DFT (r2SCAN) predicts that an O atom (bonded to 2 Ga and 2 Zn; 3.82 Å from the defect) at interstitial H (charge +1; as a hydroxyl; nearest metals Ga at 2.3 Å, Zn at 2.3 Å, Ga at 2.7 Å, Ga at 3.0 Å and Ga at 3.6 Å) in amorphous Ga-Zn oxide (Ga:Zn = 5:1) (remark: such values missed their lab check; a learned potential made the glass) has a quadrupole coupling C_Q of ¹⁷O of 3.34 MHz and a field-gradient asymmetry η of 0.73.
DFT (r2SCAN) gives an O atom (bonded to 4 In at 2.12 to 2.31 Å) in amorphous In-Zn-O with In:Zn = 5:1 (defect-free, melt-quenched sample 7) (remark: such values missed their lab check; a learned potential made the glass) a quadrupole coupling C_Q of ¹⁷O of 2.86 MHz and a field-gradient asymmetry η of 0.44.
HSE06 on r²SCAN geometries gives an O atom (bonded to 1 Ga and 3 Zn; 3.38 Å from the defect) at an O vacancy (charge 0; the missing O was bonded to 3 Ga; nearest metals Ga at 1.4 Å, Ga at 1.7 Å, Ga at 2.4 Å, Zn at 3.4 Å and Zn at 3.7 Å) in amorphous Ga-Zn-O with Ga:Zn = 1:2 (remark: such values missed their lab check; a learned potential made the glass; includes a lasting rearrangement of the glass; the sign means little, as η is near 1) a quadrupole coupling C_Q of ¹⁷O of -3.39 MHz.
LAK on r²SCAN geometries gives an O atom (bonded to 2 In and 1 Ga; 2.87 Å from the defect) at an O vacancy holding two H (charge +2; as one H on metal and a hydroxyl; the missing O was bonded to 3 Ga; nearest metals Ga at 1.9 Å, Ga at 2.0 Å, Ga at 2.4 Å, In at 3.3 Å and Ga at 3.3 Å) in amorphous In-Ga-O with In:Ga = 1:1 (remark: such values missed their lab check; a learned potential made the glass) a quadrupole coupling C_Q of ¹⁷O of 5.81 MHz.
LAK on r²SCAN geometries predicts that an O atom (bonded to 3 Ga; 2.98 Å from the defect) at interstitial H (charge -1; as a hydroxyl; nearest metals Ga at 2.4 Å, Ga at 2.6 Å, Ga at 2.8 Å, Ga at 2.8 Å and Ga at 2.9 Å) in Ga2O3 with an amorphous structure (remark: such values missed their lab check; a learned potential made the glass; metals trap two of the electrons) has a quadrupole coupling C_Q of ¹⁷O of 6.03 MHz.
DFT (r2SCAN) gives an O atom (bonded to 2 In and 2 Zn; 2.61 Å from the defect) at interstitial H (charge -1; as H on metal; nearest metals Zn at 1.6 Å, Zn at 1.8 Å, Ga at 2.5 Å, Zn at 3.1 Å and In at 3.2 Å) in a-In–Ga–Zn–O with cation ratio In:Ga:Zn = 1:3:6 (remark: such values missed their lab check; a learned potential made the glass; usually not the lowest form at this charge; the sign means little, as η is near 1) a quadrupole coupling C_Q of ¹⁷O of -2.53 MHz and a field-gradient asymmetry η of 0.96.
DFT (r2SCAN) gives an O atom (bonded to 1 Ga and 2 Zn; 3.27 Å from the defect) at interstitial H (charge -1; as a hydroxyl; nearest metals Ga at 2.5 Å, Zn at 2.6 Å, Zn at 2.8 Å, Zn at 2.8 Å and Ga at 3.1 Å) in amorphous Ga-Zn-O with Ga:Zn = 1:1 (remark: such values missed their lab check; a learned potential made the glass; metals trap two of the electrons; includes a lasting rearrangement of the glass) a quadrupole coupling C_Q of ¹⁷O of 4.37 MHz and a field-gradient asymmetry η of 0.58.
HSE06 on r²SCAN geometries gives an O atom (bonded to 1 In and 3 Zn; 2.58 Å from the defect) at interstitial H (charge +1; as a hydroxyl; nearest metals Zn at 2.4 Å, Zn at 2.5 Å, In at 2.5 Å, Ga at 2.7 Å and In at 2.7 Å) in amorphous In-Ga-Zn oxide (In:Ga:Zn = 2:1:3) (remark: such values missed their lab check; a learned potential made the glass; includes a lasting rearrangement of the glass) a quadrupole coupling C_Q of ¹⁷O of 2.33 MHz.
LAK on r²SCAN geometries gives an O atom (neighbours Ga at 1.90 Å (which has 3 O), In at 2.15 Å (6 O), In at 2.20 Å (5 O); 3.25 Å from the defect) at an O vacancy (charge 0; the missing O was bonded to 2 Ga and 1 Zn; nearest metals Ga at 1.6 Å, Ga at 1.7 Å, Zn at 2.7 Å, Ga at 3.4 Å and Zn at 3.5 Å) in a-In–Ga–Zn–O with cation ratio In:Ga:Zn = 2:3:1 (remark: such values missed their lab check; a learned potential made the glass) a quadrupole coupling C_Q of ¹⁷O of 4.58 MHz and a field-gradient asymmetry η of 0.43.
HSE06 on r²SCAN geometries gives an O atom (bonded to 2 Ga and 1 Zn; 3.67 Å from the defect) at interstitial H (charge -1; as H on metal; nearest metals Ga at 1.5 Å, Ga at 2.6 Å, Ga at 2.8 Å, Ga at 3.1 Å and Zn at 3.1 Å) in amorphous Ga-Zn-O with Ga:Zn = 2:1 (remark: such values missed their lab check; a learned potential made the glass; usually not the lowest form at this charge; includes a lasting rearrangement of the glass) a quadrupole coupling C_Q of ¹⁷O of 5.78 MHz.
LAK on r²SCAN geometries predicts that an O atom (bonded to 4 In; 3.41 Å from the defect) at an O vacancy (charge 0; the missing O was bonded to 2 In and 1 Ga; nearest metals Ga at 1.6 Å, In at 1.9 Å, In at 2.6 Å, Ga at 3.1 Å and In at 3.6 Å) in amorphous In-Ga oxide (In:Ga = 2:1) (remark: such values missed their lab check; a learned potential made the glass) has a quadrupole coupling C_Q of ¹⁷O of 1.40 MHz.
DFT (r2SCAN) gives an O atom (bonded to 3 In and 1 Zn at 2.10 to 2.45 Å) in amorphous In-Zn-O with In:Zn = 1:2 (defect-free, melt-quenched sample 6) (remark: such values missed their lab check; a learned potential made the glass) a quadrupole coupling C_Q of ¹⁷O of 3.83 MHz and a field-gradient asymmetry η of 0.70.